Calculated properties

diamond-cubic Ge, Co at a substitutional site, at the measured lattice, charge -1, spin 1, about C3v symmetry, nucleus: Ge with 4 Ge at 2.44 to 2.46 Å, 3.98 Å from the atom with the most spin, mean of 6 alike
functional: DFT-HSE06
remark: sensitive to the k-mesh; the isotropic part lacks core polarization
⁷³Ge isotropic HF parameter a: -6.22 MHz
anisotropic ⁷³Ge hyperfine coupling constant b (A∥ = a + 2b): -0.35 MHz

hexagonal GeO2, Al substituting for Ge neighboring Si substituting for Ge, charge 0, spin 1/2, about C1 symmetry, nucleus: Ge with 4 O at 1.73 to 1.75 Å, 3.72 Å from the atom with the most spin
functional: DD-PBE0 on HSE06 geometries
remark: HSE06, which gave the structure, may spread the hole too far; the isotropic part lacks core polarization
⁷³Ge isotropic HF parameter a: 0.62 MHz
anisotropic ⁷³Ge hyperfine coupling constant b (A∥ = a + 2b): -0.05 MHz